Calculated properties

Within HSE06 hybrid DFT, ordered Ag4Al1.5Ga1.5 (Pm) (Pm-type order, 58% pairs of dissimilar atoms) (remark: doubtful: it includes the strain energy of another functional's geometry) is found to have an energy difference ΔE with respect to the Pm arrangement having 67% dissimilar-atom pairs of -1.350 meV atom⁻¹.